formula & space group & measured & theory & magnon bandwidth by the fit to orders [meV] & Curie-Weiss temperature by the fit to orders [K] & mean-field Curie temperature by the fit to orders [K] & spin-wave stiffness by the fit to orders [meV Å²] \\
\hline
V3O5 & P2/c & Curie-Weiss temperature -97 K (magnetic susceptibility) & r²SCAN+U fit to orders & 185 & 187 & 227 & 89 \\